α-cristobalite SiO2(101) with 4.9 single Si-OH groups per nm², reaction O-V(NMe2)3* + H2O + H2O → O-V(NMe2)2(OH)* + HNMe2 + H2O (co-reactant's ligand exchange; following O-H* + V(NMe2)4 → O-V(NMe2)3* + HNMe2; the grafted V is bonded to one O of the surface), A = 1.63 nm² per surface cell by rev-vdW-DF2//r2SCAN+rVV10 (remark: r2SCAN+rVV10 missed its lab check on barriers; the reference surface isn't in its lowest form; the reference surface relaxed to a lower form) -> forward reaction barrier from the adsorbed state 0.34 eV, transition-state energy relative to the separated reactants -0.18 eV, reverse reaction barrier relative to the adsorbed product state 0.81 eV, Ea,overall incl. desorption (largest energy increase from any state to a later one) 0.95 eV
wurtzite GaN (space group P63mc), Be on Ga's site next to P on N's site, charge 0, spin 1/2, about Cs symmetry, nucleus: Ga with 4 N at 1.97 to 1.98 Å, 3.14 Å from the atom with the most spin by PBEsol on HSE06 geometries (remark: the isotropic part lacks core polarization) -> Fermi contact term for ⁶⁹Ga -12.0 MHz, anisotropic part (A∥ − a_iso)/2 of the ⁶⁹Ga hyperfine interaction 1.44 MHz
ZnO with 8.33% cation-site Be doping in the layered-hexagonal (h-BN-type) phase, layers held planar, epitaxially strained to the (0001) plane of the wurtzite phase at +3% biaxial strain, single Zn44Be4O48 SQS by DFT-r2SCAN (remark: not checked against measurements) -> energy difference from the wurtzite film, E − E_film(wurtzite) 129.7 meV per formula unit
monoclinic HfO2, O vacancy paired with a substitutional Ti impurity at the Hf site, O site with Hf coordination number 4 and average bond distance 2.20 Å, supercell moment 1 μB for charge -1, 2 μB for charge -2 by DFT-r2SCAN (remark: from an extrapolated curve; such values missed their lab check) -> lattice relaxation energy in charge state -2, starting from the relaxed structure of charge state -1 0.62 eV, Huang–Rhys factor on the q = -2 potential energy surface, starting from the q = -1 structure 13
amorphous In-Zn oxide (In:Zn = 2:1), O atom (bonded to 4 Zn; 2.71 Å from the defect) at interstitial H (charge +1; as a hydroxyl; nearest metals Zn at 2.4 Å, Zn at 2.5 Å, Zn at 2.5 Å, In at 2.8 Å and Zn at 2.9 Å) by DFT-r2SCAN (remark: such values missed their lab check; a learned potential made the glass) -> ¹⁷O NMR quadrupolar coupling parameter C_Q 1.68 MHz, ηQ 0.14
ordered Ga0.5Al0.5Sb (space group P-4m2), substitutional Ge impurity at the Ga site, chemically ordered alloy by DD-RSH-CAM (remark: not converged with the cell's size; spin-orbit coupling matters here, and is left out; this method missed its lab check) -> transition level ε(0/+) measured from the VBM 1.08 eV, transition level ε(0/+) measured down from the CBM 0.08 eV
2H-AlN, substitutional C impurity at the N site paired with a substitutional C impurity at the N site, charge +3, spin 1/2, about Cs symmetry, nucleus: Al with 3 N at 1.85 to 1.86 Å and 2 C at 2.05 to 2.30 Å, 2.05 Å from the atom with the most spin by DFT-HSE06 (remark: the isotropic part lacks core polarization) -> smallest-magnitude principal component of A(²⁷Al) 85.2 MHz, ²⁷Al principal hyperfine constant Aii (middle in magnitude) 86.1 MHz, aluminum-27 A-tensor principal value with the largest magnitude 113 MHz
TaAl3 (space group I4/mmm), D0₂₂ structure, equibiaxial tension in (100), normal direction relaxed by DFT-r2SCAN (remark: not checked against measurements; approximate; only a few wavevectors were tested) -> ideal strength (true stress, limited by phonon instability) 15.9 GPa, biaxial ε_eng at instability onset 8.3 %
tellurantimony (Sb2Te3), substitutional Be impurity at the Sb site by DD-RSH-CAM (remark: this method missed its lab check) -> most positive thermodynamically stable charge state 0.00 e, q_min (lowest stable charge state) -1 e
α-AlF3(01-12) at its sixfold-coordinated site, reaction AlCl2* + F* + SiCl4(g) → AlCl3* + SiFCl3(g) at a top Al atom (originally bonded to 6 F), surface area of 1.92 nm² per cell by HSE06-D3(BJ)//r2SCAN+rVV10 (remark: not checked against measurements; a state may be metastable) -> ΔE of ligand uptake 0.63 eV
bare Ru(0001), band of the torsion of CH3 bonded to N (the lower in wavenumber of 2 such; 2 modes per cell) at the reacting site after the step Ta(NMe2)5 → Ta(NMe2)4* + NMe2*, 1.0 nm² cell by r2SCAN+rVV10 (remark: the product may have lower forms) -> weight of the assigned motion in the band 42 %
Si-Si oxidation in SiH(SiH3)(OH)-SiH3 (Si cluster model) by aqueous H2O2 + HF, alternative pathway (not the lowest found), stepwise oxidation, +3 explicit H2O, 1 M etchant preassociated by ωB97M-V/C-PCM//B3LYP-D4 (remark: this method missed its lab check) -> ΔG‡ at 25 °C (maximum rise in G from the reactants or any prior minimum) 113.6 kJ mol⁻¹